{"compound": "Pca2_1 ZrO2 (100) slab in vacuum (6 cation layers)", "system": "Sm-doped in the outermost cation plane, 2 Zr replaced and 1 O removed per 1×2 cell of 51 Å², no adsorbates, polar axis c", "method": "one-shot HSE06 on r2SCAN+rVV10 orbitals and geometries", "remark": "the same calculation in r2SCAN+rVV10 missed its lab check; the doped film is only metastable; the doped film is only metastable with the dopants in the middle; includes a rearrangement of a face with the dopants in the middle", "segregation energy from the film's middle (negative if favorable) [eV per Sm]": -0.599}